Computed values

Compound & Symmetry & System & Functional & Remark & Relative energy of the true interstitial configuration, referenced to the most stable configuration with the atom on a host site [eV] \\
\hline
VN & P-6m2 & Ag migration by the interstitial mechanism & RPBE on r²SCAN geometries & not checked against measurements & 0.87 \\
ZrB$_{2}$ & P6/mmm & $\mathrm{Au_{i}}$ migration & PBEsol on r²SCAN geometries & not checked against measurements & 4.46 \\
HfN & Fm$\bar{3}$m & $\mathrm{Ga_{i}}$ migration & RPBE on r²SCAN geometries & not checked against measurements & 3.22 \\
TiC & Fm$\bar{3}$m & $\mathrm{Ta_{i}}$ migration & RPBE on r²SCAN geometries & not checked against measurements & 2.64 \\